Compound & Space group & Case & Method & Remark & Result \\
\hline
Ta2Nb5 & R-3m, no. 166 & - & vdW-DF-C09 & - & density of states within about 0.2 eV of the Fermi level 1.439 states/eV per atom \\
In2Ga2S3Se & Cm & sheet, 1 layer & PET-MAD-S 1.6+D3(BJ) (machine-learned potential) & - & cleavage energy 0.32 J/m² \\
ZrPd2Si2 & Cmc2_1, no. 36 & neutral Pd-on-Si antisite defect (5-fold site), periodic cell with 30 atoms & r²SCAN & - & mean outward shift of the defect site's first shell of neighbours 0.128 Å; largest shift of a host atom 0.332 Å \\
Ta2Au & I4/mcm, no. 140 & - & r²SCAN & - & computed band gap 0.00 eV \\
Ba2NiB2O6 & C2/m & (010) surface, 7.9 Å film & PBEsol & - & largest spin moment on one atom 1.563 μB \\
HfZrTiIn & Pmmm, no. 47 & - & r²SCAN & - & density 8.718 g/cm³; mean distance to the nearest neighbour 3.073 Å; mean distance from Ti to its 12 nearest neighbours 3.077 Å; mean distance from Zr to its 12 nearest neighbours 3.077 Å \\
IrSn & P-3m1, no. 164 & Zn-for-Sn substitution, 1 in every 18 substituted & r2SCAN+rVV10 & - & density of states within about 0.4 eV of the Fermi level 0.421 states/eV per atom \\
TiRu6Si5 & C2/m, no. 12 & neutral vacancy on the Ru sublattice (next to 6 Ru, 7 Si and 1 Ti), periodic cell with 36 atoms & r2SCAN+SOC & - & density of states within about 0.4 eV of the Fermi level 0.194 states/eV per atom \\
Sc4AgZnGa2 & R-3m & - & r2SCAN+D3(BJ) & - & density of states within about 0.4 eV of the Fermi level 0.648 states/eV per atom \\
YAuCuIn & - & (110)-oriented film, approximately 10 Å thick, with Cd on the outermost Au sites & PBEsol & - & computed band gap 0.00 eV \\
Ga2AlP2Sb & Imm2, no. 44 & - & PBEsol & - & mean electron mass 0.20 electron masses \\
Ta2IrGa3 & P6_3/mmc, no. 194 & neutral vacancy on the Ir sublattice, relative to the pure elements, supercell of 36 atoms & HSE06 & doubtful: it includes the strain energy of another functional's geometry & defect formation energy 2.01 eV \\
Ag3SiTe4 & Pmn2_1, no. 31 & (110) slab, 11.3 Å thick & PBEsol & - & density of states within about 0.2 eV of the Fermi level 0.486 states/eV per atom \\
Ca2GaGeAs & P21/m & - & LDA & - & computed gap between filled and empty levels 0.000 eV \\
Y4TeSe2 & R-3m, no. 166 & neutral vacancy on the Y sublattice (6-fold site), relative to the pure elements, supercell of 28 atoms & MACE-MPA-0 (machine-learned potential) & - & defect formation energy 1.02 eV \\
Al2B3As3Sb2 & Imm2, no. 44 & (010) slab, 3.7 Å thick & rev-vdW-DF2 & doubtful: the cells may differ in a second way, such as a distortion that only some of them made, so their differences needn't come from the stated change & work function 4.92 eV \\